Mg7In (C2/m), Zn replacing In (ZnIn), 1 out of 4 by MS-B86bl (remark: doubtful: it includes the strain energy of another functional's geometry) -> substitution energy 0.51 eV
InNbO4 (P2/c), Re replacing Nb (ReNb), 1 out of 4 by DFT-PBEsol -> substitution energy 5.01 eV
UReB3 (P6_3/mmc), Zr replacing U (ZrU), 1 out of 6 by DFT-HSE06 (remark: doubtful: it includes the strain energy of another functional's geometry) -> substitution energy -0.13 eV
BaZn2AlSn (I4mm), In substituting for Al, 1 in 5 by DFT-PBEsol -> substitution energy -0.18 eV
NbVO5 (Pnma), Bi replacing Nb (Bi_Nb), 1 out of 4 by DFT-r2SCAN -> substitution energy 7.84 eV
Fr2AsCl5 (I4mm), Te replacing Cl (TeCl) (site 2 of 2), 1 out of 20 by DFT-r2SCAN -> substitution energy 2.82 eV
4Hb-TaSe2, Y replacing Ta (YTa) (site 2 of 2), 1 out of 12 by DFT (LDA) (remark: doubtful: it includes the strain energy of another functional's geometry) -> substitution energy -0.45 eV
Hf3W2Ti3Si8 (Pm), Ga replacing Si (GaSi) (site 8 of 8), 1 out of 16 by DFT-HSE06 -> substitution energy 0.02 eV